According to DFT-r2SCAN, Sc₆SbSe₅ (C2/m) has an elastic constant (C46) of 26.6 GPa.